Simulation summary

amorphous InGaZnO4 (a-InGaZnO4), O vacancy holding one H (charge 0; as H on metal; the missing O was bonded to 2 In, 1 Ga and 1 Zn; nearest metals Ga at 2.1 Å, In at 2.2 Å, Zn at 2.3 Å, In at 2.3 Å and Zn at 3.3 Å)
functional: r2SCAN
remark: not checked against measurements; a learned potential made the glass; the structure isn't a minimum in HSE06; it may ionize in a larger cell; this form is never the stable one in HSE06
second-moment width √M2 of the full In, Ga and H ESR hyperfine envelope: 674.8 mT
rms width of the whole ESR spectrum from In, Ga and H hyperfine coupling with the dominant nucleus omitted: 16.4 mT
spin participation ratio (as a fraction of a cell of about 170 atoms): 0.034

amorphous In-Ga oxide (In:Ga = 3:1), O vacancy (charge +1; the missing O was bonded to 4 In; nearest metals In at 2.2 Å, In at 2.3 Å, In at 2.3 Å, In at 2.4 Å and In at 3.6 Å)
functional: LAK on r2SCAN geometries
remark: not checked against measurements; a learned potential made the glass; it may ionize in a larger cell; this form is never the stable one in HSE06
second-moment width √M2 of the full In, Ga and H ESR hyperfine envelope: 114.6 mT
rms width of the whole ESR spectrum from In, Ga and H hyperfine coupling with the dominant nucleus omitted: 70.4 mT
spin participation ratio (as a fraction of a cell of about 180 atoms): 0.121